DFT results

CaUSi2O7 (C2) / HSE06 / largest sphere-integrated U moment magnitude 1.69 μB
Fr2MoOF5 (I4mm) / HSE06 / largest sphere-integrated Mo moment magnitude 0.45 μB
RbSrTiF6 (Imma) / HSE06 / largest sphere-integrated Ti moment magnitude 0.71 μB
Cu5Mn2O2(PO4)4 (C2) / HSE06 / largest sphere-integrated Mn moment magnitude 3.29 μB / largest sphere-integrated Cu moment magnitude 0.78 μB